Simulation summary

r2SCAN+rVV10 gives amorphous Ta87Zr13 oxide (remark: a learned potential made the glass) a specific mass of 7.26 g/cm³.
r2SCAN+rVV10 gives amorphous Si89Al11 oxynitride with 56% N (remark: a learned potential made the glass) a specific mass of 2.86 g/cm³.
r2SCAN+rVV10 gives amorphous Ge–Sb–Te–Se (20 at.% Ge, 38 at.% Sb, 23 at.% Te and 19 at.% Se) (remark: a learned potential made the glass) a gravimetric density of 5.608 g/cm³, a Young modulus of 27.450 GPa, a mean number of nearest neighbours of 2.897, a mean bond length of 2.733 Å and a formation energy per atom of 0.000 eV/atom.
r2SCAN+rVV10 gives amorphous Hf55Ta34Y11 oxide (remark: a learned potential made the glass) a specific mass of 8.62 g/cm³.
a learned potential gives amorphous Ge31Se69 a specific mass of 3.882 g/cm³, an atom density of 30.357 atoms/nm³ and a mean number of nearest neighbours per atom of 2.628.
r2SCAN+rVV10 predicts that amorphous Si-Al-O-N (cation ratio Si:Al = 66:34, N/(N+O) = 0.64) (remark: a learned potential made the glass) has a gravimetric density of 2.965 g/cm³, a Young modulus of 196.809 GPa, an average cation coordination of 4.081, a mean bond length of 1.762 Å and a formation energy per atom of -1.762 eV/atom.
r2SCAN+rVV10 gives amorphous In0.47Zn0.3Zr0.23Ox (remark: a learned potential made the glass) a specific mass of 6.14 g/cm³.
r2SCAN+rVV10 predicts that amorphous AlLaOx (Al:La = 63:37) (remark: a learned potential made the glass) has a gravimetric density of 4.615 g/cm³, a Young modulus of 104.106 GPa, an average cation coordination of 5.379, a mean bond length of 2.152 Å and a formation energy per atom of -3.457 eV/atom.
r²SCAN predicts that amorphous Co–Fe–Hf (74 at.% Co, 15 at.% Fe and 11 at.% Hf) (remark: a learned potential made the glass) has a specific mass of 9.78 g/cm³.
r2SCAN+rVV10 gives amorphous Sn0.53In0.28Hf0.19Ox (remark: a learned potential made the glass) a gravimetric density of 7.120 g/cm³, a Young modulus of 114.125 GPa, an average cation coordination of 5.878, a mean bond length of 2.096 Å and a formation energy per atom of -2.133 eV/atom.
r2SCAN+rVV10 predicts that amorphous HfTaAlOx (Hf:Ta:Al = 79:11:10) (remark: a learned potential made the glass) has a gravimetric density of 8.944 g/cm³, a Young modulus of 151.610 GPa, an average cation coordination of 6.303, a mean bond length of 2.079 Å and a formation energy per atom of -3.591 eV/atom.
a learned potential predicts that amorphous Ge–Si–S (35 at.% Ge, 20 at.% Si and 45 at.% S) has a specific mass of 2.702 g/cm³, an atom density of 35.794 atoms/nm³ and a mean number of nearest neighbours per atom of 3.063.
r2SCAN+rVV10 gives amorphous Si-Al-B-O-N (cation ratio Si:Al:B = 76:13:11, N/(N+O) = 0.44) (remark: a learned potential made the glass) a gravimetric density of 2.606 g/cm³, a Young modulus of 136.133 GPa, an average cation coordination of 3.890, a mean bond length of 1.680 Å and a formation energy per atom of -2.012 eV/atom.
r2SCAN+rVV10 gives amorphous Ti0.67Bi0.33Ox (remark: a learned potential made the glass) a specific mass of 5.91 g/cm³.
r2SCAN+rVV10 gives amorphous Ge30Se61Te9 (remark: a learned potential made the glass) a specific mass of 4.33 g/cm³.
r²SCAN predicts that amorphous W–Si (79 at.% W and 21 at.% Si) (remark: a learned potential made the glass; some cells are partly ordered) has a specific mass of 16.2 g/cm³.
r2SCAN+rVV10 predicts that amorphous Si-Mg-O-N (cation ratio Si:Mg = 82:18, N/(N+O) = 0.66) (remark: a learned potential made the glass) has a gravimetric density of 2.927 g/cm³, a Young modulus of 187.852 GPa, an average cation coordination of 4.163, a mean bond length of 1.796 Å and a formation energy per atom of -1.667 eV/atom.
r2SCAN+rVV10 gives amorphous Sb–Se–S (15 at.% Sb, 54 at.% Se and 31 at.% S) (remark: a learned potential made the glass) a specific mass of 4.03 g/cm³.
r2SCAN+rVV10 gives amorphous Sb–Te–Se (30 at.% Sb, 38 at.% Te and 32 at.% Se) (remark: a learned potential made the glass) a specific mass of 5.53 g/cm³.
r2SCAN+rVV10 gives amorphous indium tin gallium oxide (In0.53Sn0.34Ga0.13O1.67) (remark: a learned potential made the glass) a specific mass of 6.57 g/cm³.
r²SCAN gives amorphous Fe–Si (65 at.% Fe and 35 at.% Si) (remark: a learned potential made the glass) a specific mass of 6.52 g/cm³.
r2SCAN+rVV10 gives amorphous Hf-Y-O-N (cation ratio Hf:Y = 70:30, N/(N+O) = 0.4) (remark: a learned potential made the glass) a specific mass of 8.39 g/cm³.
r2SCAN+rVV10 predicts that amorphous In91Zn9 oxide (remark: a learned potential made the glass) has a gravimetric density of 6.862 g/cm³, a Young modulus of 110.396 GPa, an average cation coordination of 5.560, a mean bond length of 2.153 Å and a formation energy per atom of -1.766 eV/atom.
r2SCAN+rVV10 predicts that amorphous silicon germanium oxide (Ge/(Si+Ge) = 0.11) (remark: a learned potential made the glass) has a gravimetric density of 2.391 g/cm³, a Young modulus of 65.360 GPa, an average cation coordination of 4.005, a mean bond length of 1.635 Å and a formation energy per atom of -2.828 eV/atom.